{"formula": "HfO₂(1̄11) (monoclinic, hydroxylated, 2.3 terminal OH nm⁻² + 2.3 bridging OH nm⁻²)", "case": "N atom (bonded to 2 C and Al) of intact adsorbed Al(NMe2)3, at a coverage of 0.76/nm²", "xc": "HSE06 ΔSCF on r2SCAN+rVV10 geometries", "remark": "not checked against measurements", "N 1s binding energy shift relative to N bonded to 2 C and Al in gas-phase Al(NMe2)3 [eV]": -1.27}
{"formula": "HfZrO₄ (HZO)", "sg": "Pc, No. 7", "case": "pair made of a N substitutional on O and an Y substitutional on Hf (N(O)–Y(Hf)), polar orthorhombic phase, Hf and Zr in alternate (001) planes, charge +2, on the O site with 2 Zr at 2.04 to 2.16 Å and 1 Hf at 2.13 Å, atom: N with 2 O at 1.46 to 1.48 Å and 2 Zr at 2.12 to 2.28 Å, part of the defect", "xc": "PBEsol ΔSCF on r2SCAN geometries", "remark": "such values missed their lab check", "ΔE_B(N 1s) relative to N_O (q = -1) [eV]": 5.93}
{"formula": "β-Si₃N₄(0001) (6.0 NH₂/nm², 6.0 NH/nm²)", "case": "N atom (in Cl5H5HfN3Si2; bonded to H, Si and Hf) of the adsorbed product of the step Hf-N-H* + Si2Cl6 → Hf-N-Si(SiCl3)Cl2* + HCl (earlier: HfCl4 binds at N-H and loses Cl as HCl, then NH3 replaces the grafted group's Cl with NH2, releasing HCl (three times); SiCl3 = trichlorosilyl), at a coverage of 0.67/nm²", "xc": "r2SCAN ΔSCF on r2SCAN+rVV10 geometries", "remark": "not checked against measurements; the product may have lower forms", "shift in N 1s core ionisation energy relative to nitrogen attached to 3 H in NH₃ gas [eV]": -5.36, "initial-state contribution to the N 1s core-level shift relative to N bonded to 3 H in gas-phase NH₃ [eV]": -2.12, "final-state contribution to the N 1s core-level shift relative to N bonded to 3 H in gas-phase NH₃ [eV]": -3.24}
{"formula": "Al₂O₃ on (0001)-oriented GaN", "case": "N atom (bonded to 3 Ga at 1.84 Å; 2.3 Å from the defect's centre; 6.4 Å into the GaN from the interface at the N face (000-1) of GaN) at a Ga vacancy (charge -3; 4.2 Å into the GaN from the interface at the N face (000-1) of GaN) in a stack", "xc": "HSE06 ΔSCF", "remark": "atoms' shifts narrowly missed their lab check; one small model of the interface; the glass has partly ordered", "N 1s binding energy shift referenced to the average in the interior of defect-free GaN [eV]": -2.49}
{"formula": "cubic scandia", "case": "pair made of a N substitutional on O and a Zr substitutional on Sc (N(O)–Zr(Sc)), charge -2, on the Sc site with 6 O at 2.08 to 2.16 Å, atom: N with 3 Sc at 2.07 to 2.10 Å and 1 Zr at 2.10 Å, part of the defect", "xc": "r2SCAN ΔSCF", "remark": "such values missed their lab check", "ΔE_B(N 1s) relative to N_O (q = -1) [eV]": 0.07, "N 1s initial-state CLS vs. N_O (q = -1) [eV]": 0.11, "core-hole screening contribution to the N 1s binding-energy shift with respect to substitutional N_O with charge -1 [eV]": -0.04}
{"formula": "Si3N4 on the polar faces of GaN", "case": "N atom (bonded to 3 Si at 1.72 to 1.79 Å; 4.8 Å from the defect's centre; 5.3 Å into the amorphous Si3N4 from the interface at the N face (000-1) of GaN) at an N vacancy (charge +1; 5.1 Å into the amorphous Si3N4 from the interface at the Ga face (0001) of GaN) in a stack", "xc": "PBEsol ΔSCF on HSE06 geometries", "remark": "atoms' shifts narrowly missed their lab check; one small model of the interface; includes a wider rearrangement of the stack; atoms move off their sites; a lower structure may be missing; includes this model's interface dipole", "N 1s binding energy shift referenced to the average in the interior of defect-free GaN [eV]": 0.17, "N 1s ΔBE (initial-state part, ref. mean BE inside GaN without the defect) [eV]": -0.60, "ΔE_B(N 1s), final-state component, referred to the average line inside the GaN in the defect-free structure [eV]": 0.77}
{"formula": "wurtzite gallium(III) nitride", "case": "pair made of an In substitutional on Ga and a Ga vacancy (In(Ga)–V(Ga)), charge -3, atom: N with 2 Ga at 1.84 Å and 1 In at 2.03 Å, 2.0 Å from the defect", "xc": "r2SCAN ΔSCF", "remark": "such values missed their lab check", "E_B(N 1s) − E_B(N 1s, perfect crystal) [eV]": -2.65, "N 1s BE shift due to initial-state effects, relative to the perfect lattice [eV]": -2.59, "final-state term of the N 1s CLS (referenced to the defect-free bulk) [eV]": -0.06}
{"formula": "pristine (1̄11) facet of m-ZrO₂", "case": "N atom (in C12H29N3Ta; bonded to C and Ta, and to Zr of the surface) of reacted Ta(NtBu)(NEt2)3 (split into C12H29N3Ta (on O and Zr) and C4H10N (on Zr)), at a coverage of 0.56/nm²", "xc": "r2SCAN ΔSCF on r2SCAN+rVV10 geometries", "remark": "not checked against measurements; other products may be lower", "core-level N 1s binding-energy shift (relative to N bonded to C and Ta in gaseous Ta(NtBu)(NEt2)3) [eV]": 0.59, "initial-state part of the N 1s shift (relative to N bonded to C and Ta in gaseous Ta(NtBu)(NEt2)3) [eV]": 1.65, "final-state (screening) part of the N 1s shift (relative to N bonded to C and Ta in gaseous Ta(NtBu)(NEt2)3) [eV]": -1.06}
{"formula": "Si₄O₅N₂ film on the Si(001) substrate", "case": "N atom (bonded to 1 H at 1.03 Å and 3 Si at 1.79 to 1.90 Å; bonded to the added H; 0.5 Å into the amorphous Si4O5N2 from the interface) at a regular Si-Si bond with added 2 H (charge +2; 0.6 Å into the Si from the interface) in a stack", "xc": "PBEsol ΔSCF on HSE06 geometries", "remark": "atoms' shifts narrowly missed their lab check; one small model of the interface", "N 1s XPS peak shift toward higher binding energy from the average position inside the amorphous Si₄O₅N₂ before the defect is introduced [eV]": 1.80, "initial-state N 1s CLS vs. the mean line of the defect-free a-Si₄O₅N₂ interior [eV]": 2.24, "final-state relaxation component of the nitrogen 1s photoemission shift from the average line inside the amorphous Si₄O₅N₂ before the defect is introduced [eV]": -0.44}
{"formula": "adsorbate-free Ta (110) facet", "case": "N atom (bonded to 2 C and Hf) of intact adsorbed HfCp(NMe2)3, at a coverage of 0.81/nm²", "xc": "r2SCAN ΔSCF on r2SCAN+rVV10 geometries", "remark": "not checked against measurements; partly dissociated, with a bond stretched by over 18%; the hole is probably overscreened in this small cell; a charge-transfer final state, so the main line may lie higher", "core-level N 1s binding-energy shift (relative to N bonded to 2 C and Hf in gaseous HfCp(NMe2)3, a mean over 3 such atoms, after adding the adsorbate-free surface's work function) [eV]": 0.25, "final-state (screening) part of the N 1s shift (relative to N bonded to 2 C and Hf in gaseous HfCp(NMe2)3, a mean over 3 such atoms, after adding the adsorbate-free surface's work function) [eV]": -1.72}
{"formula": "hydroxylated α-Al₂O₃(0001) surface with 15.3 bridging OH groups per nm²", "case": "N atom (in a molecule with no bond to the surface; bonded to 2 C and Si; accepting an H bond from O) of intact adsorbed trimethyl(pyrrolidino)silane, at a coverage of 0.73/nm²", "xc": "HSE06 ΔSCF on r2SCAN+rVV10 geometries", "remark": "not checked against measurements", "core-level N 1s binding-energy shift (relative to N bonded to 2 C and Si in gaseous SiMe3(NC4H8)) [eV]": -0.53}
{"formula": "(101) surface of α-cristobalite SiO₂ with a single-silanol density of 4.9 nm⁻²", "case": "N atom (in a molecule with no bond to the surface; bonded to C and W; one of 2 alike) of intact adsorbed W(NtBu)2(NMe2)2, at a coverage of 0.61/nm²", "xc": "r2SCAN ΔSCF on r2SCAN+rVV10 geometries", "remark": "not checked against measurements", "core-level N 1s binding-energy shift (relative to N bonded to C and W in gaseous W(NtBu)2(NMe2)2) [eV]": 0.62, "initial-state part of the N 1s shift (relative to N bonded to C and W in gaseous W(NtBu)2(NMe2)2) [eV]": 1.14, "final-state (screening) part of the N 1s shift (relative to N bonded to C and W in gaseous W(NtBu)2(NMe2)2) [eV]": -0.52}